Computed values

hydroxylated m-HfO<sub>2</sub>(-111) with terminal and bridging OH coverages of 2.3 and 2.3 nm⁻², Hf atom (in C4H11HfN2; bonded to 2 N and C, and to 2 O of the surface) of the adsorbed product of the step O-Hf(NMe2)3* → O-Hf(NMe2)(NMeCH2)* + HNMe2 (earlier: Hf(NMe2)4 binds at O-H and loses NMe2 as HNMe2), coverage 0.76 per nm² by r²SCAN ΔSCF on r²SCAN+rVV10 geometries (remark: not checked against measurements; the product may have lower forms; less sure for a transition metal in a compound) → XPS chemical shift of Hf 4f7/2 with respect to Hf bonded to 4 N in TDMAHf vapor 0.27 eV, initial-state part of the Hf 4f7/2 shift (relative to Hf bonded to 4 N in gaseous Hf(NMe2)4) 1.18 eV, final-state (screening) part of the Hf 4f7/2 shift (relative to Hf bonded to 4 N in gaseous Hf(NMe2)4) -0.91 eV